Relaxed structures from a DFT study of Mo((CH3)3CN)2(N(CH3)2)2 adsorbed on Si-terminated tetragonal MoSi2(112) precovered with 2.4 N(CH3)2 per nm²

They can include metastable forms and reference structures, such as a clean host or a free molecule. Learned potentials proposed many of the starting structures, and made any amorphous part.

A slab (C20H54Mo33N8Si80), relaxed in rev-vdW-DF2 with the first 64 atoms held:
195
Lattice="12.8556 0 0 -0.0108 12.8556 0 0 0 35" pbc="T T F"
Si 0.033 0.033 6
Si 6.461 0.033 6
Si 3.244 3.247 6
Si 9.672 3.247 6
Si 0.028 6.461 6
Si 6.456 6.461 6
Si 3.239 9.675 6
Si 9.667 9.675 6
Si 4.03 0.817 6.673
Si 10.458 0.817 6.673
Si 0.814 4.031 6.673
Si 7.242 4.031 6.673
Si 4.025 7.245 6.673
Si 10.453 7.245 6.673
Si 0.808 10.459 6.673
Si 7.236 10.459 6.673
Mo 1.63 1.631 7.321
Mo 8.058 1.631 7.321
Mo 4.841 4.845 7.321
Mo 11.269 4.845 7.321
Mo 1.624 8.059 7.321
Mo 8.052 8.059 7.321
Mo 4.836 11.273 7.321
Mo 11.263 11.273 7.321
Si 5.657 2.445 7.968
Si 12.085 2.445 7.968
Si 2.44 5.659 7.968
Si 8.868 5.659 7.968
Si 5.652 8.873 7.968
Si 12.079 8.873 7.968
Si 2.435 12.087 7.968
Si 8.863 12.087 7.968
Si 0.015 0.015 8.641
Si 6.443 0.015 8.641
Si 3.226 3.229 8.641
Si 9.654 3.229 8.641
Si 0.01 6.443 8.641
Si 6.438 6.443 8.641
Si 3.221 9.657 8.641
Si 9.649 9.657 8.641
Mo 4.042 0.829 9.289
Mo 10.47 0.829 9.289
Mo 0.826 4.043 9.289
Mo 7.253 4.043 9.289
Mo 4.037 7.257 9.289
Mo 10.465 7.257 9.289
Mo 0.82 10.471 9.289
Mo 7.248 10.471 9.289
Si 1.642 1.643 9.937
Si 8.069 1.643 9.937
Si 4.853 4.857 9.937
Si 11.281 4.857 9.937
Si 1.636 8.071 9.937
Si 8.064 8.071 9.937
Si 4.847 11.285 9.937
Si 11.275 11.285 9.937
Si 5.639 2.427 10.609
Si 12.066 2.427 10.609
Si 2.422 5.641 10.609
Si 8.85 5.641 10.609
Si 5.633 8.855 10.609
Si 12.061 8.855 10.609
Si 2.417 12.069 10.609
Si 8.845 12.069 10.609
Mo 0.017 0.017 11.252
Mo 6.449 0.021 11.251
Mo 3.232 3.235 11.252
Mo 9.656 3.23 11.251
Mo 0.016 6.449 11.252
Mo 6.439 6.444 11.252
Mo 3.223 9.658 11.252
Mo 9.655 9.663 11.251
Si 10.454 0.81 11.845
Si 7.237 4.024 11.846
Si 4.021 7.238 11.846
Si 0.804 10.452 11.846
Si 4.02 0.81 11.857
Si 0.803 4.024 11.858
Si 10.44 7.24 11.858
Si 7.226 10.451 11.857
Si 8.055 1.631 12.718
Si 4.838 4.845 12.718
Si 1.622 8.06 12.718
Si 11.262 11.274 12.719
Si 1.65 1.638 12.794
Si 11.289 4.851 12.793
Si 8.074 8.067 12.8
Si 4.856 11.28 12.795
Mo 5.615 2.405 13.166
Mo 12.054 2.409 13.153
Mo 2.399 5.619 13.166
Mo 8.838 5.622 13.15
Mo 5.621 8.837 13.151
Mo 12.039 8.834 13.166
Mo 8.821 12.047 13.168
Mo 2.405 12.05 13.151
Si 6.473 0.018 13.837
Si 3.257 3.232 13.838
Si 0.042 6.446 13.838
Si 9.681 9.66 13.839
Si 0.038 0.041 13.851
Si 9.675 3.255 13.85
Si 6.459 6.468 13.85
Si 3.242 9.682 13.851
Si 10.392 0.789 14.299
Si 7.176 4.003 14.299
Si 3.958 7.219 14.3
Si 0.743 10.432 14.3
Si 4.042 0.667 14.494
Si 0.828 3.881 14.496
Si 10.477 7.085 14.493
Si 7.243 10.315 14.495
N 4.023 0.721 16.228
N 0.802 3.949 16.23
N 10.454 7.14 16.228
N 7.229 10.361 16.229
H 5.716 1.965 16.379
H 11.966 2.71 16.394
H 2.491 5.198 16.38
H 8.759 5.903 16.367
H 12.162 8.36 16.401
H 5.578 9.068 16.38
H 8.88 11.66 16.381
H 2.32 12.336 16.381
C 2.973 0.103 17.019
C 4.921 1.549 17.013
C 12.594 3.357 17.022
C 1.687 4.796 17.011
C 9.37 6.56 17.002
C 11.332 7.986 17.016
C 6.207 9.7 17.022
C 8.107 11.207 17.017
H 8.711 7.345 17.424
H 10.788 8.862 17.426
H 2.339 0.869 17.508
H 4.379 2.395 17.483
H 11.947 4.137 17.471
H 1.138 5.652 17.453
H 5.555 10.438 17.53
H 7.542 12.026 17.506
H 5.388 0.955 17.822
H 0.157 2.749 17.846
H 2.141 4.221 17.841
H 9.769 5.964 17.845
H 6.667 9.062 17.8
H 8.603 10.618 17.812
H 3.395 12.319 17.812
H 11.75 7.42 17.871
H 9.586 9.242 19.905
H 9.361 7.478 20.046
H 1.16 10.064 19.96
H 12.277 9.728 20.193
H 7.968 8.576 20.264
C 9.046 8.452 20.449
H 0.862 5.664 20.574
C 0.29 10.239 20.625
H 0.091 11.331 20.624
H 12.046 6.29 20.663
C 12.833 5.779 21.233
H 12.477 4.76 21.487
C 9.353 8.531 21.956
N 0.551 9.762 21.971
H 2.608 10.271 21.999
H 9.489 10.704 21.983
N 10.774 8.359 22.136
H 8.927 6.428 22.328
N 0.305 6.526 22.436
H 7.859 10.075 22.356
H 7.52 7.507 22.549
C 8.937 9.907 22.502
C 1.681 10.44 22.581
H 1.511 11.536 22.617
C 8.606 7.412 22.7
H 2.238 5.71 22.765
Mo 12.393 8.305 22.839
C 1.261 5.828 23.275
H 0.896 4.81 23.523
H 9.161 9.976 23.576
H 1.845 10.08 23.603
H 8.819 7.46 23.776
H 1.426 6.377 24.21
N 12.509 8.564 24.583
H 11.415 10.867 25.403
H 9.986 8.781 25.558
C 12.126 8.88 25.939
H 0.275 10.815 25.885
H 10.705 7.235 26.079
C 12.131 10.41 26.101
C 10.724 8.324 26.232
H 1.306 8.624 26.676
H 0.305 7.151 26.772
C 0.297 8.244 26.892
H 11.853 10.692 27.129
H 10.43 8.54 27.271
H 0.051 8.478 27.939

A slab (C20H54Mo33N8Si80), relaxed in rev-vdW-DF2 with the first 64 atoms held:
195
Lattice="12.8556 0 0 -0.0108 12.8556 0 0 0 35" pbc="T T F"
Si 0.033 0.033 6
Si 6.461 0.033 6
Si 3.244 3.247 6
Si 9.672 3.247 6
Si 0.028 6.461 6
Si 6.456 6.461 6
Si 3.239 9.675 6
Si 9.667 9.675 6
Si 4.03 0.817 6.673
Si 10.458 0.817 6.673
Si 0.814 4.031 6.673
Si 7.242 4.031 6.673
Si 4.025 7.245 6.673
Si 10.453 7.245 6.673
Si 0.808 10.459 6.673
Si 7.236 10.459 6.673
Mo 1.63 1.631 7.321
Mo 8.058 1.631 7.321
Mo 4.841 4.845 7.321
Mo 11.269 4.845 7.321
Mo 1.624 8.059 7.321
Mo 8.052 8.059 7.321
Mo 4.836 11.273 7.321
Mo 11.263 11.273 7.321
Si 5.657 2.445 7.968
Si 12.085 2.445 7.968
Si 2.44 5.659 7.968
Si 8.868 5.659 7.968
Si 5.652 8.873 7.968
Si 12.079 8.873 7.968
Si 2.435 12.087 7.968
Si 8.863 12.087 7.968
Si 0.015 0.015 8.641
Si 6.443 0.015 8.641
Si 3.226 3.229 8.641
Si 9.654 3.229 8.641
Si 0.01 6.443 8.641
Si 6.438 6.443 8.641
Si 3.221 9.657 8.641
Si 9.649 9.657 8.641
Mo 4.042 0.829 9.289
Mo 10.47 0.829 9.289
Mo 0.826 4.043 9.289
Mo 7.253 4.043 9.289
Mo 4.037 7.257 9.289
Mo 10.465 7.257 9.289
Mo 0.82 10.471 9.289
Mo 7.248 10.471 9.289
Si 1.642 1.643 9.937
Si 8.069 1.643 9.937
Si 4.853 4.857 9.937
Si 11.281 4.857 9.937
Si 1.636 8.071 9.937
Si 8.064 8.071 9.937
Si 4.847 11.285 9.937
Si 11.275 11.285 9.937
Si 5.639 2.427 10.609
Si 12.066 2.427 10.609
Si 2.422 5.641 10.609
Si 8.85 5.641 10.609
Si 5.633 8.855 10.609
Si 12.061 8.855 10.609
Si 2.417 12.069 10.609
Si 8.845 12.069 10.609
Mo 6.45 0.021 11.249
Mo 0.017 0.016 11.252
Mo 3.234 3.235 11.25
Mo 9.656 3.23 11.251
Mo 0.017 6.449 11.25
Mo 6.44 6.444 11.252
Mo 3.223 9.658 11.252
Mo 9.656 9.662 11.25
Si 10.454 0.81 11.847
Si 7.238 4.024 11.847
Si 4.022 7.238 11.848
Si 0.805 10.452 11.847
Si 4.019 0.81 11.856
Si 0.803 4.024 11.855
Si 10.443 7.237 11.855
Si 7.225 10.452 11.856
Si 8.056 1.633 12.715
Si 4.84 4.847 12.716
Si 1.624 8.061 12.716
Si 11.263 11.275 12.716
Si 1.653 1.638 12.805
Si 11.292 4.852 12.804
Si 8.075 8.065 12.8
Si 4.859 11.279 12.803
Mo 5.615 2.405 13.168
Mo 12.055 2.408 13.151
Mo 2.399 5.619 13.168
Mo 8.838 5.622 13.153
Mo 5.622 8.836 13.152
Mo 12.038 8.833 13.167
Mo 2.405 12.05 13.152
Mo 8.821 12.046 13.166
Si 6.478 0.016 13.834
Si 3.26 3.23 13.835
Si 9.674 3.253 13.848
Si 0.043 6.445 13.835
Si 9.682 9.657 13.835
Si 0.036 0.041 13.851
Si 6.459 6.468 13.852
Si 3.242 9.681 13.851
Si 10.389 0.793 14.303
Si 7.171 4.006 14.303
Si 3.959 7.218 14.303
Si 0.741 10.433 14.302
Si 4.051 0.659 14.496
Si 0.828 3.879 14.495
Si 10.468 7.094 14.494
Si 7.26 10.299 14.492
N 4.029 0.71 16.229
N 0.802 3.93 16.228
N 10.447 7.146 16.228
N 7.233 10.36 16.226
H 5.729 1.941 16.391
H 11.966 2.688 16.368
H 2.491 5.177 16.392
H 8.748 5.914 16.379
H 12.161 8.36 16.398
H 5.502 9.172 16.368
H 8.96 11.555 16.392
H 2.321 12.331 16.375
C 2.981 0.086 17.018
C 4.929 1.529 17.021
C 12.609 3.302 17.013
C 1.694 4.757 17.022
C 9.354 6.587 17.003
C 11.328 7.993 17.013
C 6.159 9.775 17.01
C 8.143 11.169 17.017
H 8.69 7.384 17.395
H 10.788 8.874 17.418
H 2.353 0.848 17.522
H 4.393 2.377 17.493
H 11.976 4.061 17.514
H 1.148 5.599 17.493
H 5.546 10.562 17.496
H 7.62 12.035 17.472
H 5.389 0.929 17.829
H 0.189 2.652 17.797
H 2.159 4.162 17.831
H 6.568 9.124 17.806
H 8.579 10.569 17.838
H 3.404 12.29 17.8
H 9.742 6.014 17.867
H 11.741 7.428 17.869
H 6.847 6.454 19.543
H 5.821 7.893 19.797
H 8.886 7.703 20.035
C 6.312 7.045 20.315
H 7.958 9.206 20.298
H 5.53 6.413 20.753
C 8.326 8.286 20.795
N 7.228 7.507 21.342
H 9.024 8.579 21.588
H 6.537 3.482 21.883
H 4.143 4.286 22.135
C 6.581 3.309 22.968
H 6.275 2.271 23.171
C 4.208 4.113 23.22
H 11.145 7.259 23.156
H 7.621 3.441 23.296
Mo 6.994 7.142 23.269
H 3.854 3.093 23.433
N 6.072 5.643 23.401
H 10.088 4.96 23.51
C 5.658 4.296 23.704
H 3.542 4.827 23.726
H 4.009 9.349 23.867
N 8.603 7.155 23.999
H 4.095 7.57 24.019
C 10.984 7.483 24.22
N 5.95 8.55 24.185
H 6.139 10.664 24.209
H 10.837 8.567 24.329
C 4.514 8.512 24.391
C 9.962 5.208 24.574
H 7.633 9.755 24.574
C 9.756 6.721 24.748
C 6.545 9.764 24.713
H 11.887 7.193 24.779
H 9.089 4.661 24.955
H 10.855 4.871 25.122
C 5.736 4.068 25.223
H 5.407 3.05 25.482
H 4.271 8.606 25.47
H 6.768 4.205 25.576
H 5.094 4.79 25.75
H 6.332 9.869 25.796
C 9.526 7.053 26.233
H 9.357 8.131 26.362
H 8.641 6.519 26.608
H 10.399 6.759 26.836
